First-principles data

| compound | space group | method | remark | energy relative to the CuPt type structure [meV/atom] |
|---|---|---|---|---|
| cubic PdAg | Fd$\bar{3}$m, no. 227 | BEEF-vdW | - | 1.66 |
| hexagonal PtAu | P6$_3$/mmc, no. 194 | HISS | doubtful: it includes the strain energy of another functional's geometry | 13.65 |
| tetragonal PtPd | I4$_1$/amd, no. 141 | EAM (force field) | - | 10.95 |